With r²SCAN+rVV10, we obtain for orthorhombic AlAc3Se6 (space group Cmc21) an average volume per atom of 32 Å³ per atom.